Computed values

At the ωB97X-D3(BJ) level, gaseous SbH2⁻ (singlet, anion of: antimony dihydride) shows a Sb–H distance (center to ligand) of 1.721 Å and a bond angle ∠(H–Sb–H) of 91 °. According to ωB97X-D3(BJ), gaseous SbH2(OMe) (name: dihydrido(methoxo)antimony) has a Sb–H distance (center to ligand) of 1.714 Å, an interatomic distance d(Sb-O) of 1.954 Å, a bond angle ∠(H–Sb–H) of 90 ° and a θ(H–Sb–O) of 96 °. At the ωB97X-D3(BJ) level, gaseous SbH2Br⁻ (doublet, anion of: bromodihydridoantimony) shows a Sb–H distance (center to ligand) of 1.705 Å, an interatomic distance d(Sb-Br) of 3.092 Å, a min ∠Br-Sb-H of 86 °, a largest ∠Br–Sb–H of 87 ° and a bond angle ∠(H–Sb–H) of 92 °. According to ωB97X-D3(BJ), gaseous SbH2(SMe)⁻ (doublet, anion of: dihydrido(methanethiolato)antimony) has a Sb–H distance (center to ligand) of 1.709 Å, an interatomic distance d(Sb-S) of 2.896 Å, a bond angle ∠(H–Sb–H) of 92 ° and a θ(H–Sb–S) of 84 °. According to PBE0-D3(BJ), gaseous SbH2I has a Sb-H bond distance, center to ligand of 1.711 Å, a Sb-I bond distance, center to ligand of 2.724 Å, an IAO atomic charge at the Sb center of 0.40 e and a Bader charge of the central Sb atom of 1.00 e. At the PBE0-D3(BJ) level, gaseous SbH2(SH) shows a Sb-H bond distance, center to ligand of 1.711 Å, a Sb-S bond distance, center to ligand of 2.426 Å, an IAO atomic charge at the Sb center of 0.43 e and a Bader charge of the central Sb atom of 1.05 e. At the ωB97X-D3(BJ) level, gaseous SbH2Ph (name: dihydrido(phenyl)antimony) shows a Sb–H distance (center to ligand) of 1.705 Å, a Sb–C distance (center to ligand) of 2.130 Å, a θ(C–Sb–H) of 95 ° and a bond angle ∠(H–Sb–H) of 92 °. At the ωB97X-D3(BJ) level, gaseous SbH2Cl (name: chlorodihydridoantimony) shows a Sb–H distance (center to ligand) of 1.703 Å, an interatomic distance d(Sb-Cl) of 2.344 Å, a θ(Cl–Sb–H) of 94 ° and a bond angle ∠(H–Sb–H) of 91 °. According to ωB97X-D3(BJ), gaseous SbHBr2⁺ (doublet, rearranged, cation of: dibromohydridoantimony) has an interatomic distance d(Sb-H) of 3.239 Å and a shortest Sb–Br distance of 2.401 Å. According to PBE0-D3(BJ), gaseous SbH2(OSiMe3) has a Sb-H bond distance, center to ligand of 1.724 Å, a Sb-O bond distance, center to ligand of 1.952 Å, an IAO atomic charge at the Sb center of 0.74 e and a Bader charge of the central Sb atom of 1.34 e.